Calculated properties

KBe4As3 (P4/mmm, no. 123)
functional: DFT-HSE06
calculated bandgap: 1.04 eV

La4Sn3Ge (Cm)
functional: DFT-r2SCAN
D_calc: 6.588 g/cm³
mean nearest-neighbour distance: 3.097 Å
unit-cell edge length a: 9.616 Å
length of lattice vector b: 8.720 Å
unit-cell edge length c: 6.391 Å
conventional-cell β: 112.2 degrees

In3Al3As2Sb4 (P3m1, no. 156)
functional: SevenNet-l3i5 (machine-learned potential)
mean atomic volume: 31.1 Å3/atom

Sr2Ru2NiIrAs4 (C222, no. 21)
functional: DFT-HSE06
mean atomic volume: 19.4 Å3/atom

K3Lu3SeS5 (P31m, no. 157)
functional: PET-MAD-S 1.6 (machine-learned potential)
vt (polycrystal): 2.444 km s⁻¹
elastic Debye temperature θD: 274.4 K

KAg3ZrSe4 (P-43m)
functional: AM05
calculated bandgap: 1.21 eV

ZnPt5 (C2/m, no. 12)
functional: DFT-r2SCAN
E_form: -0.22 eV atom⁻¹

NSe2O (P-1, no. 2), P = 2 GPa
functional: r2SCAN+D3(BJ)
unit-cell edge length a: 3.964 Å
length of lattice vector b: 7.717 Å
unit-cell edge length c: 10.10 Å
D_calc: 4.449 g/cm³
mean nearest-neighbour distance: 1.712 Å
shortest N nearest-neighbour distance: 1.711 Å

wurtzite BP, under uniaxial strain of -3.6% in the [0001] direction
functional: GFN1-xTB (tight binding)
strain energy Es: 21.36 meV/atom
stress along the uniaxial loading direction (positive for tension): -16.33 GPa

InB4P4Sb (I-4, no. 82), lattice parameters set to GaB4P4Sb values
functional: HISS
calculated direct band gap: 2.499 eV

CaRu2Zn2B (P4/mmm, no. 123)
functional: PET-OMat-S (machine-learned potential)
mean atomic volume: 16.2 Å3/atom

Mg5ZnO6 (P31m, no. 157)
functional: DFT-r2SCAN
mean κ_lat (T = 300 K): 35.34 W m⁻¹ K⁻¹
lattice thermal conductivity perpendicular to the c axis at 300 K: 31.61 W m⁻¹ K⁻¹
lattice contribution to the c-axis thermal conductivity at 300 K: 42.81 W m⁻¹ K⁻¹
average lattice thermal conductivity of the isotopically pure crystal at 300 K: 37.83 W m⁻¹ K⁻¹

Ca2Ir2ZnSi (P4mm)
functional: PET-MAD-S 1.6 (machine-learned potential)
Hill shear modulus: 37.18 GPa
VRH Young's modulus: 88.47 GPa
c11: 138.3 GPa
c12: 25.86 GPa
c13: 26.59 GPa
c33: 47.04 GPa

ScGa2 (P6/mmm, no. 191)
functional: DFT-r2SCAN
frequency of the lowest Γ-point optical mode (negative values denote imaginary frequencies): 72.94 1/cm

Hf2WNi (P4/mmm, no. 123)
functional: SevenNet-l3i5 (machine-learned potential)
c44: 33.02 GPa
Poisson's ratio from the Hill-averaged bulk and shear moduli: 0.400
longitudinal sound velocity vl (polycrystalline): 3.833 km s⁻¹
vt (polycrystal): 1.565 km s⁻¹
elastic Debye temperature θD: 204.3 K

SnSiGe2 (P3m1, no. 156)
functional: DFT-PBEsol
remark: without LO-TO splitting
maximum zone-center phonon frequency (no LO-TO splitting): 383 1/cm

TaNbRu4Rh2 (P4/mmm, no. 123)
functional: LAK
calculated bandgap: 0.00 eV

BaCu2BP (I4mm, no. 107)
functional: DFT-HSE06
E_form: -0.05 eV atom⁻¹

Pd3Hg (I4/mmm, no. 139)
functional: vdW-DF
mean atomic volume: 17.7 Å3/atom

InGa4AlN6 (P3m1, no. 156)
functional: PET-MAD-S 1.6 (machine-learned potential)
E_form: -0.69 eV atom⁻¹

Zn3Al (C2/m)
functional: HISS
compression modulus: 73 GPa

CaF2 (Fm-3m, no. 225)
functional: DD-RSH-CAM
calculated bandgap: 13.25 eV
expt.: band gap 12.1 eV (bulk)

NbTiC2 (P4/mmm, no. 123), lattice parameters set to ZrTiC2 values
functional: WC
calculated bandgap: 0.00 eV

CaCo2SiGe (I4mm)
functional: vdW-DF-cx
electronic density of states near the Fermi level (within about 0.2 eV): 0.435 states/eV per atom